Q: What does r2SCAN molecular dynamics give for the recoil ejection of Ge from the surface of clean rutile GeO₂(110) surface (Ge sitting 1.09 Å below the top atom, 6-fold coordinated to substrate O, kicked straight out along the normal, lateral cell area 1.07 nm², 0 K) (remark: not checked against measurements; may be off, as the trajectory didn't conserve energy well)?
A: The kinetic energy left in the outward centre-of-mass motion of GeO₂ once free of the surface, estimated for a recoil of 9.053 eV is 0.06 eV.